First-principles data

With r2SCAN molecular dynamics, we obtain for the recoil ejection of SiHCl2 from the surface of HCl-modified H-Si(111) (originally one H on each top Si, 5.2 HCl/nm² added) (individual trajectory after a 4.954 eV surface-normal kick toward the vacuum on SiHCl2 as a whole, linked to the slab by 1 Si–Si bond, its Si located 2.82 Å below the uppermost atom, 1.15 nm² cell at 0 K) an out-of-plane translational kinetic energy of the SiHCl2 group at time 18.39 fs of 4.19 eV, an out-of-plane translational kinetic energy of the SiHCl2 group at time 35.99 fs of 3.20 eV, an out-of-plane translational kinetic energy of the SiHCl2 group at time 57.99 fs of 2.18 eV, an out-of-plane translational kinetic energy of the SiHCl2 group at time 86.59 fs of 1.23 eV, an out-of-plane translational kinetic energy of the SiHCl2 group at time 126.19 fs of 0.41 eV and an out-of-plane translational kinetic energy of the SiHCl2 group at time 220.79 fs of 0.09 eV.
With r²SCAN, we obtain for an O atom (bonded to 3 In and 1 Zn at 1.98 to 2.11 Å) in amorphous In-Zn oxide (In:Zn = 2:1) (defect-free, quenched sample 7) (remark: such values missed their lab check; a learned potential made the glass) a ¹⁷O quadrupole coupling constant (C_Q) of 1.75 MHz and a η (EFG) of 0.70.
With optB88-vdW//rev-vdW-DF2, we obtain for C2H5 on Mo(110) with 1.7 preadsorbed C6H6 per nm² (slab cell with a surface area of 1.75 nm²) (remark: the same calculation in rev-vdW-DF2 missed its lab check on clean surfaces) a formation energy referenced to gas-phase CH4 and H2 of 0.62 eV.
Calculations on an O atom (neighbours Ga at 1.84 Å (which has 4 O), Ga at 1.92 Å (3 O), Zn at 1.98 Å (5 O); 2.86 Å from the defect) at an O vacancy holding one H (charge -1; as H on metal; the missing O was bonded to 1 Ga and 2 Zn; nearest metals Ga at 1.6 Å, Zn at 1.7 Å, Zn at 2.3 Å, Zn at 3.1 Å and Zn at 3.2 Å) in a-InGaZnO (In:Ga:Zn = 1:1:4) with HSE06 ΔSCF on r2SCAN geometries (remark: not checked against measurements; a learned potential made the glass; metals trap two of the electrons, and in HSE06 such forms are almost never as stable as charge +1; without the cell's charged background, about 0.2 eV higher per unit of positive charge) yield a XPS chemical shift ΔE_b of the O 1s level relative to its mean in the defect-free film of -0.05 eV.
With HSE06, we obtain for interstitial N in α-Al2O3 in R-3c (net spin 1 μB at charge +2 and 2 μB at charge +1) (remark: the same atoms are lower as another defect; one vibration describes it poorly; from an extrapolated curve; such values missed their lab check) an electron–phonon coupling strength (Huang–Rhys factor) in charge state +1, from the geometry of charge state +2 of 110.
With r²SCAN, we obtain for an O atom (neighbours Ga at 1.93 Å (which has 4 O), Ga at 1.97 Å (5 O), Ga at 1.99 Å (3 O), Zn at 2.07 Å (4 O); 3.2 Å from the defect) at an O vacancy holding one H (charge 0; as H on metal; the missing O was bonded to 3 Ga; nearest metals Ga at 1.7 Å, Ga at 2.0 Å, Ga at 2.0 Å, Zn at 3.5 Å and Ga at 3.5 Å) in a-GaZnO (Ga:Zn = 2:1) (remark: a learned potential made the glass; this form is never the stable one in HSE06) a spin-up minus spin-down s-electron count in the atomic PAW sphere of 0.006 electrons and a p-projected spin density integrated over the atomic PAW sphere of 0.034 electrons.
Calculations on the Si–C cleavage reaction of SiF3-CH2SiH3 (a cluster modeling SiC or SiCO) with H3PO4 in water (extra explicit waters: 3, etchant: 1 M, mechanism: associative) with r2SCAN-D4/SMD//B3LYP-D4 (remark: this method missed its lab check) yield a ΔG‡ at 25 °C (maximum rise in G from the reactants or any prior minimum) of 133.7 kJ/mol and a log10 of the Eyring rate constant per bond (s⁻¹) at 25 °C and 1 M etchant of -10.6.
Calculations on an In atom (bonded to 5 O; to 6 O without the defect; 2.31 Å from the defect) at an O vacancy (charge +2; the missing O was bonded to 2 In, 1 Ga and 1 Zn; nearest metals In at 2.1 Å, Ga at 2.2 Å, In at 2.3 Å, Zn at 2.6 Å and In at 3.2 Å) in a-InGaZnO (In:Ga:Zn = 2:3:1) with r²SCAN (remark: such values missed their lab check, which had only other elements; a learned potential made the glass) yield a ¹¹⁵In quadrupole coupling C_Q (eQV_zz/h) of -146 MHz and a η (EFG) of 0.71.
Calculations on the reaction O-H* + Zr(NMe2)4 → O-Zr(NMe2)3* + HNMe2 (first ligand exchange) on hydroxylated monoclinic ZrO2(-111), with 2.3 terminal OH, 2.3 bridging OH and 2.3 H2O per nm² (1.33 nm² cell) with ωB97M-V//r2SCAN+rVV10 (remark: not checked against measurements; includes a rearrangement after desorption; other bonds change too) yield a desorption energy of the gaseous product of -0.21 eV.
Calculations on the reaction CoCp2(g) + Si2H6(g) → CoSi2(s) + 5 C2H2(g) + 3 H2(g) with ωB97M(2) with measured sublimation enthalpies and rev-vdW-DF2's formation energy of the solid (remark: the same calculation in ωB97M-V missed its lab check) yield a ΔH_298K for the reaction of 8.31 eV.
With ωB97X-D3(BJ), we obtain for an intermediate of the gas-phase ligand exchange W((CH3)3CN)2(N(CH3)2)2 + AlH3 → WH((CH3)3CN)2(N(CH3)2) + AlH2(N(CH3)2) (singlet, with both the old and the new bonds) an entropy change from the isolated reactants at 298 K and 1 bar of -181.5 J/(mol K), a d(W–Al) of the additional bond between the reactants of 2.94 Å, a MBO of the extra W–Al bond between the two reactants of 0.18 and an overall charge on the first reactant's atoms by Hirshfeld (stockholder) partitioning of 0.17 e.
With r²SCAN, we obtain for Ge:Mg (Fd-3m, 3.12 at.% substitutional, N_Mg = 1.4×10²¹ cm⁻³) (periodic charge-neutral doping, pristine r2SCAN lattice constants, SOC not included, using the L-valley conduction band edge) (remark: not checked against measurements) a doping-induced shift of the lowest level of the split conduction band edge of 0.079 eV, a spectral weight (split conduction band edge, lowest level) of 71 %, a change in energy on doping of the second-lowest level arising from the conduction band edge splitting of 0.534 eV and a fraction of conduction-band-edge spectral weight in the second lowest of the split levels of 12 %.
Calculations on C_P-C_P in zinc blende InP (charge +1, spin 1/2, about Cs symmetry, nucleus: P with 4 In at 2.54 to 2.60 Å, 2.56 Å from the atom with the most spin, mean of 2 alike) with DD-PBE0 on HSE06 geometries (remark: this charge is never the stable one) yield a Voronoi spin population of the atom of 0.047 electrons.
Calculations on a surface O atom (bonded to 3 Ir, and to Ge of the adsorbate; 0.1 Å above the adsorbate-free surface's top heavy atom) beside intact adsorbed GeCl4 on Ir(111) with one fcc-bound O atom per four top-layer Ir atoms (2×2 periodicity) (θ = 0.98 nm⁻²) with r2SCAN+rVV10 (remark: at best metastable, as a reacted form is lower) yield a shortest O–Ir bond of 2.09 Å, a longest O–Ir bond of 2.18 Å and an O–Ge(ads) bond length of 1.93 Å.
With HSE06, we obtain for V_O-La_Zr in ZrSiO4 in I4_1/amd (charge 0, spin 1/2, about Cs symmetry, nucleus: La with 7 O at 2.31 to 2.45 Å, part of the defect, 3.62 Å from the atom with the most spin) (remark: this charge is never the stable one; the isotropic part lacks core polarization) a smallest-magnitude principal value of the HFC tensor A(¹³⁹La) of 77.3 MHz, a ¹³⁹La A-tensor principal component (intermediate in magnitude) of 78.9 MHz and a largest-magnitude principal value of the ¹³⁹La hyperfine tensor of 155 MHz.
Calculations on Rh3Li in Imm2 with r²SCAN (remark: not checked against measurements) yield an e-ph coupling constant of 0.410, a transport electron-phonon coupling constant λ_tr along a of 0.470, an electron–phonon transport coupling parameter λ_tr for current along b of 0.421, a transport electron-phonon coupling strength λ_tr for current along c of 0.438 and an Allen-Dynes logarithmic average phonon frequency of 19.2 meV.